HSE06 gives LiSr₂AgP₂ (Pmma) (remark: doubtful: it includes the strain energy of another functional's geometry) a relative energy vs. P6̄m2 ordering of -1.328 meV per atom.